Computed values

stannite Cu2CdSnS4 in I-42m, Gd substituting for Cd, 1 in 4
functional: PBEsol+SOC
remark: doubtful
net μ_spin per cell: 6.648 μB
largest local spin magnetic moment μ_spin: 6.652 μB
maximum absolute local orbital moment: 0.155 μB

β-NbBiO₄, Sr(Bi) center (6-fold site), 25% Sr
functional: BLYP
net μ_spin per cell: 0.943 μB
largest local spin magnetic moment μ_spin: 0.140 μB

BiGdO₃ in Cm, N(O) center (site 4 of 4), 8.33% N
functional: r2SCAN
net μ_spin per cell: 29 μB
largest local spin magnetic moment μ_spin: 6.912 μB

scheelite-type ZrSiO₄, Sb(Si) center, 1 in 8
functional: BLYP
net μ_spin per cell: 0.999 μB
largest local spin magnetic moment μ_spin: 0.261 μB